In2RuLaBa [No. 123] by DFT-r2SCAN → avg. Bader vol. (Ba) 32.0 Å^3, avg. Bader vol. (La) 26.1 Å^3, avg. Bader vol. (Ru) 23.9 Å^3, avg. Bader vol. (In) 34.6 Å^3
VFe2Pt [P4/mmm] by DFT-r2SCAN → saturation magnetisation μ_0M_s 0.63 T, spin polarization of the density of states at the Fermi level -89 %
ZnGdGe [No. 194] by DFT-r2SCAN → modulus of elasticity in shear 60.4 GPa, Young's modulus of elasticity 146 GPa, Poisson's coefficient ν 0.21, mass per unit volume 7.94 g/cc, hydrostatic bulk modulus 80.7 GPa, elastic anisotropy index Aᵁ 0.38
Mn4NbTi3 [No. 47] by DFT-r2SCAN → logarithmic derivative of the magnetic moment with respect to volume 4.60, hydrostatic bulk modulus 129 GPa
MgRbBr3 [No. 194] by r²SCAN+rVV10 → E(VB) − E(VB−1) 0.19 eV
Y3SbO7 [Cmcm] by r²SCAN shifted to the HSE06 gap → direct absorption edge (α = 1 μm⁻¹) 5.34 eV, calculated excess of the optical onset over the energy gap 0.48 eV, direct absorption edge (α = 10 μm⁻¹) 6.07 eV, direct contribution to the absorption coefficient at 589 nm 0.00 per μm, maximum theoretical PV efficiency for a 0.5-micrometer-thick absorber (direct absorption only) 0.0 %
TcSr2LiN4 [No. 11] by DFT-r2SCAN → Vzz at the Li nucleus 0.056 ×10²¹ V/m², EFG asymmetry parameter η at the Li site 0.29, magnitude of e²qQ/h at the Li site 0.054 MHz, highest NQR transition frequency for Li 0.028 MHz, Vzz at the Tc nucleus -3.05 ×10²¹ V/m², EFG asymmetry parameter η at the Tc site 0.84
PuAgCsCl5 [No. 15] by r²SCAN+U → local magnetic moment on Pu 4.72 μB
CoCr2Ti3P6O24 [No. 1] by r²SCAN+U → number of 3d electrons per cobalt atom in filled states 7.2, occupied Co 3d band centre relative to the VBM -3.27 eV, number of 3d electrons per chromium atom in filled states 4.3, occupied Cr 3d band centre relative to the VBM -2.00 eV, number of 3d electrons per titanium atom in filled states 1.9, occupied Ti 3d band centre relative to the VBM -6.46 eV
C13H17NO [P21] by DFT-HSE06 → calculated Eg^dir 4.95 eV, calculated band gap with SOC 4.85 eV
Ti4CdCu3O12 [No. 204] by DFT-r2SCAN → E_above_hull 32 meV per atom, atomisation energy per atom 5.61 eV per atom, mass per unit volume 5.66 g/cc
RhZr5 [No. 123] by DFT-r2SCAN → real permittivity ε′ at 633 nm -3.4, optical dielectric constant (imaginary part, 633 nm) 23
Ca2BiFeO6 [C2/m] by r²SCAN+U → modulus of elasticity in shear 66.7 GPa, Young's modulus of elasticity 174 GPa, Poisson's coefficient ν 0.31, mass per unit volume 5.86 g/cc, hydrostatic bulk modulus 150 GPa, elastic anisotropy index Aᵁ 0.32
C6H5Cl2N [No. 14] by r²SCAN+rVV10 → E(VB) − E(VB−1) 0.00 eV
ZnMg3Sc4 [No. 123] by DFT-r2SCAN → volume per atom 22.0 A^3/atom
HgMgBr2 [No. 166] by r²SCAN+rVV10 → E(VB) − E(VB−1) 2.85 eV
C8H8OS2 [No. 4] by r²SCAN+rVV10 → compression modulus 13 GPa
Ba2Co2ClF7 [P21/m] by r²SCAN+U → Vzz at the Cl nucleus 9.14 ×10²¹ V/m², EFG asymmetry parameter η at the Cl site 0.25, magnitude of e²qQ/h at the Cl site 18.1 MHz, highest NQR transition frequency for Cl 9.12 MHz
C14H10F2N2O2 [No. 14] by r²SCAN+rVV10 → number of 2p electrons per carbon atom in filled states 2.7, occupied C 2p band centre relative to the VBM -5.05 eV, number of 1s electrons per hydrogen atom in filled states 0.7, occupied H 1s band centre relative to the VBM -6.27 eV, number of 2p electrons per oxygen atom in filled states 4.7, occupied O 2p band centre relative to the VBM -3.14 eV
Gd4SiS3 [No. 139] by DFT-r2SCAN → magnetic moment per atom 0.00 μB/atom
HfAgTlS3 [No. 11] by DFT-r2SCAN → closest Ag–S contact distance 2.48 Å, closest Hf–S contact distance 2.51 Å, closest Tl–S contact distance 3.20 Å
Mn2ThSi2 [No. 139] by DFT-r2SCAN → number of 3p electrons per silicon atom in filled states 3.1, occupied Si 3p band centre relative to EF -3.23 eV
C32H26Mn2N4O10 [No. 2] by r²SCAN+rVV10 → band-gap shift per unit pressure -134 meV/GPa, calculated band-gap deformation potential dE_g/d ln V 2.53 eV, calculated dE_g^dir/d ln V 2.40 eV, logarithmic derivative of the magnetic moment with respect to volume 0.00, hydrostatic bulk modulus 18.8 GPa
Rb2HgGeO4 [I-4] by DFT-HSE06 → calculated electronic band gap 3.00 eV